First-principles data

Q: What does rev-vdW-DF2 give for *SiH$_2$N(CH$_3$)$_2$ → *SiHN(CH$_3$)$_2$ + *H on the Si/Ti-terminated Ti$_5$Si$_3$(0001) facet (remark: the program warned about an electronic state)?
A: The Si-H distance in the transition state (breaking bond) is 2.01 Å, the magnitude of the transition state's imaginary frequency (rigid slab) is 531 cm-1, the net Bader charge on the adsorbate in the transition state is -1.05 e and the zero-point correction to the forward barrier is -0.03 eV.

Task: estimate the rev-vdW-DF2 result for the splitting of surface-bound SiH$_2$Cl$_2$ into adsorbed SiHCl$_2$ and one hydrogen adatom on the silicon-terminated (10$\bar{1}$2) face of TaSi$_2$ precovered with 6.5 iodine atoms per square nanometer (simulation cell of 1.53 nm² in the surface plane) (remark: the barrier may be too high, as the path starts above the reactants' lowest state; the layer rearranges into a higher form than its reference, and a lower one may exist; the search may have missed a lower arrangement of the layer).
Answer: Si-H distance in the transition state (breaking bond) 1.79 Å, magnitude of the transition state's imaginary frequency (rigid slab) 638 cm-1, net Bader charge on the adsorbate in the transition state -0.38 e and zero-point correction to the forward barrier -0.12 eV

Task: estimate the rev-vdW-DF2 result for the reaction SiH4* → SiH3* + H* on Mo(110) precovered with 2.7 N(CH3)2 per nm² (1.12 nm² cell).
Answer: Si-H distance in the transition state (breaking bond) 1.89 Å, magnitude of the transition state's imaginary frequency (rigid slab) 284 cm-1, net Bader charge on the adsorbate in the transition state -0.78 e and zero-point correction to the forward barrier -0.03 eV

Task: estimate the rev-vdW-DF2 result for H loss from adsorbed SiH$_2$Cl$_2$ to give SiHCl$_2$* and H* on the Ni/Si termination of NiSi(111) after preadsorption of 8.6 CO/nm² (simulation cell of 1.16 nm² in the surface plane) (remark: the barrier may be too high, as the path starts above the reactants' lowest state).
Answer: Si-H distance in the transition state (breaking bond) 1.76 Å, magnitude of the transition state's imaginary frequency (rigid slab) 115 cm-1, net Bader charge on the adsorbate in the transition state -0.34 e and zero-point correction to the forward barrier -0.08 eV

Task: estimate the rev-vdW-DF2 result for the reaction SiH4* → SiH3* + H* on Si-terminated PtSi(011) (axes b < a < c) precovered with 6.3 Cl per nm² (1.58 nm² cell) (remark: the surface itself rearranges).
Answer: Si-H distance in the transition state (breaking bond) 1.70 Å, magnitude of the transition state's imaginary frequency (rigid slab) 92 cm-1, net Bader charge on the adsorbate in the transition state 0.24 e and zero-point correction to the forward barrier 0.01 eV

Q: What does rev-vdW-DF2 give for the reaction SiH4* → SiH3* + H* on Si-terminated CoSi2(111) precovered with 1.8 PF3 per nm² (1.12 nm² cell)?
A: The Si-H distance in the transition state (breaking bond) is 1.54 Å, the magnitude of the transition state's imaginary frequency (rigid slab) is 145 cm-1, the net Bader charge on the adsorbate in the transition state is 0.03 e and the zero-point correction to the forward barrier is -0.04 eV.

Q: What does rev-vdW-DF2 give for the reaction Si3H8* → SiH3SiH2SiH2* + H* on Si-terminated tetragonal MoSi2(112) precovered with 5.6 I per nm² (1.24 nm² cell) (remark: the barrier may be far too high, as the path may not begin at the reactant's lowest pose; the surface itself rearranges; the layer rearranges into a higher form than its reference, and a lower one may exist; the search may have missed a lower arrangement of the layer)?
A: The Si-H distance in the transition state (breaking bond) is 2.02 Å, the magnitude of the transition state's imaginary frequency (rigid slab) is 713 cm-1, the net Bader charge on the adsorbate in the transition state is -0.37 e and the zero-point correction to the forward barrier is -0.06 eV.

Q: What does rev-vdW-DF2 give for the decomposition of surface-bound SiHCl$_3$ to surface-bound SiCl$_3$ and H on Si-terminated IrSi(011) (b < a < c) bearing an Si precoverage of 7.6 per nm² (simulation cell of 1.57 nm² in the surface plane)?
A: The Si-H distance in the transition state (breaking bond) is 1.58 Å, the magnitude of the transition state's imaginary frequency (rigid slab) is 80 cm-1, the net Bader charge on the adsorbate in the transition state is -0.26 e and the zero-point correction to the forward barrier is -0.06 eV.

Q: What does rev-vdW-DF2 give for the reaction Si3H8* → SiH3SiHSiH3* + H* on Si-terminated tetragonal WSi2(112) precovered with 14.5 Si per nm² (1.24 nm² cell) (remark: the surface itself rearranges; the layer rearranges into a lower form than its reference; the search may have missed a lower arrangement of the layer)?
A: The Si-H distance in the transition state (breaking bond) is 1.68 Å, the magnitude of the transition state's imaginary frequency (rigid slab) is 131 cm-1, the net Bader charge on the adsorbate in the transition state is -0.23 e and the zero-point correction to the forward barrier is -0.07 eV.

Q: What does rev-vdW-DF2 give for the dissociation of SiH$_3$OCH$_3$* into SiH$_2$OCH$_3$* and H* on the Si-terminated HfSi(210) surface (lattice parameters b < c < a)?
A: The Si-H distance in the transition state (breaking bond) is 2.07 Å, the magnitude of the transition state's imaginary frequency (rigid slab) is 578 cm-1, the net Bader charge on the adsorbate in the transition state is -0.82 e and the zero-point correction to the forward barrier is -0.09 eV.